Calculated properties

According to TASK, delta-AuSn [P6<sub>3</sub>/mmc] (+1.5% [0001] uniaxial strain, lateral dimensions fixed) has a density of states within about 0.2 eV of the Fermi energy of 0.297 states/eV per atom and an average Fermi velocity of 13.03 10⁵ m/s.